Calculated properties

* amorphous InGaZnO4 cooled from the melt at 3 K/ps, O atom (bonded to 2 In and 2 Ga; 3.98 Å from the defect) at interstitial H (charge +1; as a hydroxyl; nearest metals Ga at 2.3 Å, In at 2.5 Å, In at 2.8 Å, In at 3.1 Å and Zn at 3.2 Å): HSE06 on r²SCAN geometries (remark: such values missed their lab check; a learned potential made the glass) ¹⁷O NMR quadrupolar coupling parameter C_Q -2.23 MHz